Simulation summary

1. cubic NbC (No. 225), coherent (111) twin boundary with cations at the boundary plane: DFT (r2SCAN) (remark: not checked against measurements) planar fault energy 191 mJ/m²
2. cubic Al3Sc (No. 221), freestanding 4.01 nm (111) film, 17 atomic layers, 300 K, current along [10-1]: RPBE on rescaled r2SCAN geometries (remark: not checked against measurements) Sharvin conductance per unit width 21.3 G₀/nm, conductance per unit cross-section in the ballistic limit 0.406 ×10¹⁵ S/m², area-normalized ballistic conductance relative to bulk 0.724, fraction of bulk conductivity at the same constant scattering time 0.521
3. hydroxylated α-quartz SiO2(0001) surface with a geminal silanol density of 9.7 OH/nm², etch step (*O)2SiF(OH) + HF(g) + H2O(g) → (*O)SiF2(OH) + *OH + H2O(g) (HF breaking the Si-O back bond, with H2O as the proton's relay), 1.44 nm² cell: r2SCAN+rVV10 (remark: not checked against measurements) joint adsorption energy of both molecules prior to reaction, with negative values for bound states -1.09 eV, reaction energy ΔE = E(separated products) − E(separated reactants) 0.25 eV, lowest reaction energy found among the sites, separated reactants to separated products -0.40 eV, energy of reaction from the isolated reactants to the adsorbed products, without desorption -0.40 eV
4. hexagonal SiC (No. 186), Si substituting for C at the (0001) single Shockley-type stacking fault, (3,1) in Zhdanov notation,, 4H polytype, Zhdanov numbers counted towards the Si face, charge 0: r2SCAN (VASP) nearest-neighbor Si–Si distance at the site closest to the fault plane 2.146 Å, off-site shift Δr(Si) at the site closest to the fault 0.02 Å, shortest silicon–silicon interatomic distance well away from the fault 2.147 Å, Si off-site displacement (far from the fault plane) 0.02 Å, defect relaxation volume away from the fault, in the bulk-like region 15.7 Å3
5. gaseous InMe(OMe), name: methoxo(methyl)indium: binary-encounter-Bethe (BEB) theory on Hartree-Fock orbitals with an ωB97M-V threshold (remark: not checked against measurements) Maxwellian electron-impact ionization rate coefficient at Te = 2 eV 5.1e-16 m³/s, Maxwellian electron-impact ionization rate coefficient at Te = 3 eV 3.1e-15 m³/s, Maxwellian electron-impact ionization rate coefficient at Te = 5 eV 1.7e-14 m³/s, Maxwellian electron-impact ionization rate coefficient at Te = 10 eV 8.1e-14 m³/s
6. bare Cu(111), iodoethane adsorbed, 0.88 nm² cell: r2SCAN+rVV10 shortest iodine–copper distance, from the molecule to the surface 2.72 Å, Bader charge of the adsorbate 0.09 e
7. hexagonal Ru (No. 194), molybdenum as a solute on the (0001) face, unreconstructed, with the A step (close-packed, with a square microfacet), on the vicinal (01-19) surface with terraces 10.5 Å wide on average, between A and B steps in turn, one Mo per 8.1 Å of step, with Mo attached to the step as an adatom: DFT-PBEsol μ(Mo) 0.0 μB
8. a-HfO2 with an OH site density of 6.7 sites/nm², reaction O-H* + Hf(NMe2)4 → O-Hf(NMe2)3* + HNMe2 (Hf(NMe2)4 = tetrakis(dimethylamido)hafnium) at a full inhibitor layer of chlorotrimethylsilane (bound by SiMe3Cl + H* → SiC3H9* + HCl; 2.5 per nm²), 1.19 nm² cell: rev-vdW-DF2//r2SCAN+rVV10 (remark: not checked against measurements; a surface atom is drawn up, over an unknown barrier; from a constrained structure, not a true saddle; one patch of a glass that a learned potential made; the true top may be higher) TS energy relative to separated reactants 0.79 eV, reaction barrier from the adsorbed state 1.52 eV, change in transition-state energy on inhibition, inhibited minus uninhibited, most favourable site on each surface 2.46 eV
9. two-atom system of uncharged O and V in free space, lowest electronic state found, head-on collision, by centre-of-mass energy: scalar-relativistic ωB97M-V (remark: not checked against measurements) minimum internuclear distance at a collision energy of 1000 eV 0.3654 Å, minimum internuclear distance at a collision energy of 3000 eV 0.2258 Å
10. one Ti atom on free-standing monolayer h-BN with a four-atom hole (one N and its three neighbours) whose 6 rim atoms each carry one H: RPBE on r2SCAN+rVV10 geometries (remark: not checked against measurements) out-of-plane migration barrier through the layer from the landing site 1.06 eV
11. monoclinic (P21/c) HfO2 with Ba on 9.38% of the cation sites and compensating vacancies on 4.69% of the O sites, stress-free, one quasi-random Hf29Ba3O61 cell: r2SCAN+rVV10 monoclinic angle 97.9 degrees, V per cation 35.23 Å3
12. ZrO2:Gd (6.25 cat%) in the monoclinic P21/c phase with compensating V_O on 1.56% of sites, stress-free, one quasi-random Zr30Gd2O63 cell: r2SCAN+rVV10 (remark: not checked against measurements) K_VRH 179 GPa, Hill shear modulus, GH 85 GPa